1. Sc₃Ir₂Ag [Cmmm]: HSE06 density of states N(E) averaged over approximately EF ± 0.2 eV 0.403 states/eV per atom
2. Sc₂TiN₃ [P3̄m1], in the Sc₂HfN₃ lattice: HISS density of states N(E) averaged over approximately EF ± 0.2 eV 0.188 states/eV per atom
3. Ta₂Ni₃Ir [R3̄m]: HSE06 (remark: doubtful: the average over energy may be far from the value at the Fermi level itself, and can even change the other way) density of states N(E) averaged over approximately EF ± 0.2 eV 0.822 states/eV per atom
4. PdCuSb₂ [P3̄m1]: HSE06 density of states N(E) averaged over approximately EF ± 0.2 eV 0.323 states/eV per atom
5. HfAlC₂ [P4/mmm], [001] axis strained uniaxially by +2.4%: r2SCAN density of states N(E) averaged over approximately EF ± 0.2 eV 0.590 states/eV per atom, average electron speed at the Fermi level 4.461 10⁵ m/s, E(ε) − E(0) 5.325 meV/atom, applied uniaxial stress (σ > 0 for tension) 6.542 GPa
6. MgHfRhGa [F4̄3m]: r²SCAN-L density of states N(E) averaged over approximately EF ± 0.2 eV 0.504 states/eV per atom, average electron speed at the Fermi level 4.781 10⁵ m/s
7. Sr₂Au [Cmce]: HSE06 density of states N(E) averaged over approximately EF ± 0.2 eV 0.723 states/eV per atom
8. W2PtPd3 [Pmm2], on the lattice of Nb2PtPd3: optB88-vdW density of states N(E) averaged over approximately EF ± 0.2 eV 0.615 states/eV per atom
9. SrAg₂P₂ [I4/mmm]: HISS density of states N(E) averaged over approximately EF ± 0.2 eV 0.126 states/eV per atom
10. TiNb₅ [Cmmm], at p = 7.5 GPa: vdW-DF-cx density of states N(E) averaged over approximately EF ± 0.2 eV 1.505 states/eV per atom
11. La2MnCoSi6 [Amm2], -1.5% biaxial strain in the (001) plane: PBEsol density of states N(E) averaged over approximately EF ± 0.2 eV 0.428 states/eV per atom, E(ε) − E(0) 5.247 meV/atom, ⟨σ∥⟩ (tension positive) -3.416 GPa
12. PtCu₃ [R3̄m], in the PtNi₃ lattice: r2SCAN density of states N(E) averaged over approximately EF ± 0.2 eV 0.312 states/eV per atom, average electron speed at the Fermi level 9.210 10⁵ m/s